Simulation summary

PET-OMat-S (machine-learned potential) predicts that P at the C position (P_{C}) (site 2 of 3) in Ta3NbC3 [#160] (sublattice concentration 1/12) has a ΔE_sub of 1.73 eV. GGA-PBE predicts that Pt at a substitutional site (Pt_{Ag}) (site 2 of 2) in 4H-silver (sublattice concentration 1/36) has a ΔE_sub of 0.08 eV.